DFT results

With r2SCAN with semicore states, we obtain for an O atom (bonded to 1 In, 2 Ga and 1 Zn at 1.90 to 2.20 Å) in glassy InGaZnO4 (defect-free, quenched sample 4) (remark: such values missed their lab check; a learned potential made the glass) a C_Q(¹⁷O) of -2.45 MHz.